Simulation summary

compound, space group, method, remark, mixing energy relative to TiMn2Cd and TiPd2Cd in the P4/mmm structure [meV per atom]
Ti2Mn3PdCd2, "Fmmm, No. 69", GGA-PBEsol, doubtful: the cell and its end members may not have kept one structure, 6.820